Simulation summary

compound  symmetry  case  theory  remark  result
tetragonal CeLi2In  #123  P4/mmm configuration, 67% heteroatomic pairs  MS-PBEl  doubtful: it includes the strain energy of another functional's geometry  energy relative to the Fm-3m order 202.8 meV/atom
Nb2SnMoSe8  Pmm2  -  SCAN  -  density of states within about 0.4 eV of the Fermi level 0.585 states/eV per atom